DFT results

We ran rev-vdW-DF2 on C5N4 (space group R3c, No. 161) (strained +6.75% in shear between [1-100] and [11-20]) (remark: doubtful) and found that its mean electron effective mass is 2.14 electron masses.

When SrRhO6Br (space group P312) is calculated with LDA (remark: doubtful), the mean electron effective mass is 1.77 electron masses.